N on O's site in amorphous InGaZnO4, at an O site originally bonded to Zn at 1.97 Å, In at 2.06 Å, In at 2.20 Å, In at 2.21 Å, Fermi level at the conduction band minimum, against ½N2 and ½O2 / r2SCAN (remark: a learned potential made the glass; not checked against measurements, and a related check on crystals missed; one site in one model; the holes would rather be in the valence band) / formation energy (charge +1) 6.42 eV
Mo adatom on Cl/Mo(321) at a precoverage of 7.2 Cl per nm², in-plane cell area 1.11 nm² / optB88-vdW//rev-vdW-DF2 (remark: the same calculation in rev-vdW-DF2 missed its lab check on clean surfaces) / formation energy (against Mo(s)) 0.53 eV / change in adsorption energy from the clean surface (positive if weaker) 0.03 eV